{"compound": "amorphous Si3N4 with surface densities of 4.3 NH2 and 4.3 NH per nm²", "system": "reaction N-H* + Hf(NO3)4 → N-Hf(NO3)3* + HNO3 at a full inhibitor layer of acetic acid (bound by AcOH + NH2* → C2H3O2* + NH3; 4.3 per nm²), less one molecule per cell,, A = 1.16 nm² per cell", "method": "rev-vdW-DF2//r2SCAN+rVV10", "remark": "not checked against measurements; its edge-sharing tetrahedra may be unusually reactive; one patch of a glass that a learned potential made; the slab has a lower form", "apparent activation energy relative to the separated reactants [eV]": 0.20, "activation energy E_a referenced to the adsorbed state [eV]": 1.27, "change in transition-state energy due to the inhibitor (inhibited − uninhibited, most favorable site on each) [eV]": 0.76, "ΔE_r for forming the adsorbed products from the non-interacting reactants [eV]": -0.59, "energy of the separated products relative to the separated reactants [eV]": -0.10}
{"compound": "alpha-quartz SiO2", "space_group": "P3221, no. 154", "system": "complex of an arsenic dopant on a silicon site and an interstitial hydrogen atom, lowest-energy configuration for each charge state", "method": "hybrid DFT (HSE06)", "remark": "the pair may not be bound; not checked against measurements", "(0/-2) charge transition level above the VBM [eV]": 6.92, "shift per unit pressure of the (0/-2) defect level measured from the valence band edge, E_T − E_V [meV/GPa]": 22, "rate of change with pressure of E_C − E_T for the (0/-2) level [meV/GPa]": 83}
{"compound": "hexagonal La2O3", "system": "native oxygen interstitial, charge +1, spin 1/2, about Ci symmetry, nucleus: O with 1 O at 1.32 Å and 3 La at 2.55 to 2.60 Å, part of the defect and with the most spin, mean of 2 alike", "method": "DD-PBE0 on HSE06 geometries", "remark": "this charge is never the stable one; the sign means little, as η is near 1", "e²qQ/h for ¹⁷O [MHz]": 14.7}
{"compound": "bare anatase TiO2(101) surface", "system": "reaction Ti* + SiCl4(g) → [1 Si in Ti's place]* + TiCl4(g) at a top Ti atom (originally bonded to 5 O), surface area of 1.55 nm² per cell", "method": "rev-vdW-DF2//r2SCAN+rVV10", "remark": "not checked against measurements", "ΔE_rxn of the conversion [eV]": -0.07}
{"compound": "a-InGaZnO4 model prepared by cooling at 270 K/ps", "system": "In atom (with a share of the trapped electrons; neighbours O at 2.15, 2.16, 2.27, 2.34 and 2.37 Å; nearest metal Ga at 2.60 Å; 2.34 Å from the defect) at an O vacancy holding one H (charge -1; as H on metal; the missing O was bonded to 1 In, 1 Ga and 2 Zn; nearest metals Ga at 1.9 Å, Zn at 2.1 Å, In at 2.3 Å, Ga at 2.4 Å and Zn at 2.5 Å)", "method": "LAK on r2SCAN geometries", "remark": "such values missed their lab check, which had only other elements; a learned potential made the glass; metals trap two of the electrons, and in HSE06 such forms are almost never as stable as charge +1", "¹¹⁵In quadrupolar coupling constant C_Q [MHz]": 263, "EFG asymmetry parameter η": 0.75}
{"compound": "gaseous Mn(CO)4", "system": "name: tetracarbonylmanganese", "method": "PBE0-D3(BJ)//ωB97X-D3(BJ)", "remark": "a ground state's spin is unsure", "adiabatic IE [eV]": 7.07}
{"compound": "amorphous oxide with a metal composition of In:Ga:Zn = 5:1:3", "system": "O atom (bonded to 2 In, 1 Ga and 1 Zn; to 3 In and 1 Zn without the defect; 3.33 Å from the defect) at interstitial H (charge -1; as a hydroxyl; nearest metals Zn at 2.4 Å, Ga at 2.5 Å, In at 2.6 Å, In at 2.7 Å and In at 2.8 Å)", "method": "LAK on r2SCAN geometries", "remark": "such values missed their lab check; a learned potential made the glass; metals trap two of the electrons, and in HSE06 such forms are almost never as stable as charge +1", "C_Q (e²qQ/h) of ¹⁷O [MHz]": -2.25}
{"compound": "dissociative electron capture by gaseous MnO(OH) to form the MnO⁻ anion and neutral OH", "method": "PBE0-D3(BJ)//ωB97X-D3(BJ)", "remark": "not checked against measurements", "E_th (thermochemical, 0 K) [eV]": 2.38}
{"compound": "the gas-phase dissociation RuO3F → RuO2F + O", "method": "CCSD(T)//ωB97X-D3(BJ)", "remark": "not checked against measurements; some of this molecule's thresholds have a large triples correction", "bond dissociation energy (BDE) at 0 K [eV]": 3.22}
{"compound": "clean Mo(110)", "system": "reaction Ru(EtCp)2 → Ru(EtCp)* + EtCp* (Ru(EtCp)2 = bis(ethylcyclopentadienyl)ruthenium) at a full inhibitor layer of butanal (bound by butanal → C4H7O* + ½ H2; 5.9 per nm²), less one molecule per cell,, A = 1.54 nm² per cell", "method": "optB88-vdW//r2SCAN+rVV10", "remark": "not checked against measurements; from a constrained structure, not a true saddle; the inhibitors move aside, over an unknown barrier", "apparent activation energy relative to the separated reactants [eV]": 6.21, "activation energy E_a referenced to the adsorbed state [eV]": 7.11, "change in transition-state energy due to the inhibitor (inhibited − uninhibited, most favorable site on each) [eV]": 8.38}
{"compound": "gas-phase reaction Bi(vinyl)3 → BiH(vinyl)2 + C2H2", "method": "ωB97M-V//PBE0-D3(BJ)", "remark": "not checked against measurements; spin-contaminated; a lower saddle may have been missed", "Δ‡H at 298 K (one step) [kJ mol⁻¹]": 286.3, "activation Gibbs energy ΔG‡ at 298 K and 1 bar for a single step [kJ mol⁻¹]": 280, "activation Gibbs energy ΔG‡ at 500 K and 1 bar for a single step [kJ mol⁻¹]": 275, "activation Gibbs energy ΔG‡ at 700 K and 1 bar for a single step [kJ mol⁻¹]": 270}
{"compound": "Si", "system": "indium-vacancy complex, charge -1, spin 1, about D3d symmetry, nucleus: Si with 4 Si at 2.35 to 2.36 Å, 3.91 Å from the atom with the most spin, mean of 12 alike", "method": "hybrid DFT (HSE06)", "remark": "rough, as it's sensitive to the k-mesh; the isotropic part lacks core polarization", "isotropic HFCC of ²⁹Si [MHz]": -4.96, "anisotropic ²⁹Si hyperfine constant b (A∥ = a + 2b) [MHz]": -1.30}
{"compound": "the gas-phase dissociation ZnFBr⁻ → ZnF⁻ + Br", "method": "ωB97M-V//ωB97X-D3(BJ)", "remark": "not checked against measurements", "dissociation energy at 0 K [eV]": 2.89}
{"compound": "Si2N2O", "space_group": "Cmc21, no. 36", "system": "aluminum dopant on a silicon site, net spin moment: 1 μB for charge 0, 0 μB for charge -1", "method": "DD-r2SCAN + one-dimensional multiphonon theory with HSE06 coupling", "remark": "the carrier changes its orbital on the way; from an extrapolated curve; near or past the s-wave limit, so it only shows fast capture; such values missed their lab check badly, and real capture can be far faster", "hole-capture cross section of the -1 charge state at 300 K, direct multiphonon process [cm²]": 8.6e-13}
{"compound": "ML MoS2", "system": "one impact of a neutral 15 eV Ar atom, at normal incidence, aiming point 0.1 Å from the center of the largest gap between surface atoms, line of incidence 1.73 and 1.87 Å from two surface S atoms, substrate at 0 K, depths relative to the highest substrate atom, positive into the substrate", "method": "r2SCAN molecular dynamics", "remark": "one trajectory, not a mean", "increase in potential energy at t = 1.3 fs [eV]": -0.02, "increase in potential energy at t = 8.9 fs [eV]": 0.14, "increase in potential energy at t = 16.7 fs [eV]": 1.13, "increase in potential energy at t = 25 fs [eV]": 4.43, "increase in potential energy at t = 33.2 fs [eV]": 8.49, "increase in potential energy at t = 39 fs [eV]": 10.12}
{"compound": "Sr4Zr3O10", "space_group": "P21/c, no. 14", "method": "r2SCAN+rVV10 with PBEsol's Born charges and ε∞", "remark": "the Ruddlesden-Popper cell can't hold tilts that may lower it", "static dielectric constant ε_0 (at 0 K)": 28.7}